Calculated properties

| crystal | symmetry | case | method | remark | result |
|---|---|---|---|---|---|
| C18H18Br2N2O2 | P-1 | under an applied pressure of 1 GPa | HSE06+D3(BJ) | without LO-TO splitting | top zone-centre optical mode 3458 cm^-1 |
| CoAuO2 | P63/mmc | - | HISS+SOC | - | calculated minimum direct band gap 2.587 eV |
| InBa2P2 | Cmc21 | (001)-plane biaxial strain: +1.5% | HSE06 | doubtful | DOS near E_F (about ±0.2 eV) 0.243 states/eV per atom |
| InCs2I5 | P4/mmm | - | PBEsol+D3(BJ) | doubtful | hole eff. mass (directional harmonic avg.) 0.907 m0 |
| AgFe4Hf | F-43m | - | GGA-PBEsol | - | second-order elastic constant C44 113.0 GPa; largest atomic spin magnetic moment 1.750 μB; Poisson's ratio (Hill) 0.261; polycrystalline longitudinal sound velocity 5.282 km/s; transverse sound velocity v_t of the polycrystalline aggregate 3.002 km/s; elastic-constant Debye temperature T_D 422.4 K |
| SbNS2F6 | C2/m | under an applied pressure of 1 GPa | B3LYP | - | calculated minimum direct band gap 3.915 eV |
| MoPt3Ni | C2/c | - | PET-OMat-S (machine-learned potential) | without LO-TO splitting | top zone-centre optical mode 209 cm^-1 |
| Ti3Ta5 | Im-3m | - | EAM (force field) | - | minimum optical phonon frequency ω_min at the Γ point (imaginary modes negative) 69.42 cm^-1 |
| GaIn7Te3Se5 | P3m1 | (0001)-plane biaxial strain: +1.5% | MACE-MPA-0+D3(BJ) (machine-learned potential) | - | strain energy per atom 2.829 meV/atom; mean in-plane stress (negative in compression) 0.940 GPa |
| ZrCoGe | Pnma | - | r²SCAN | - | DOS near E_F (about ±0.4 eV) 0.667 states/eV per atom |
| AlFe6Ge | P-6m2 | ferromagnetic (0001) sheets with alternating magnetization | WC | - | DOS near E_F (about ±0.2 eV) 1.317 states/eV per atom; largest atomic spin magnetic moment 1.498 μB |
| TaYN2O | Ima2 | - | MACE-MPA-0 (machine-learned potential) | without LO-TO splitting | top zone-centre optical mode 897 cm^-1 |